Crystal & System & Method & Remark & Dopant–vacancy pair binding energy, adjacent Ti vacancy, positive if attractive [eV] & Energy barrier for hopping into an adjacent Ti vacancy [eV] & Difference in vacancy-mediated diffusion activation energy from Ti self-diffusion, taken as barrier difference less vacancy binding energy [eV] \\
\hline
substitutional Be on the Ti site in amorphous Ti$_{35}$Al$_{15}$N$_{50}$ & site average & DFT-r2SCAN & not checked against measurements; a learned potential made the glass; only 1 site gave a value; sites were chosen for an easy hop of the host's atom & -0.51 & 0.29 & 0.18 \\
substitutional Nb on the Ti site in amorphous Ti$_{35}$Al$_{15}$N$_{50}$ & site average & DFT-r2SCAN & not checked against measurements; a learned potential made the glass; sites were chosen for an easy hop of the host's atom & 0.10 & 0.62 & 0.00 \\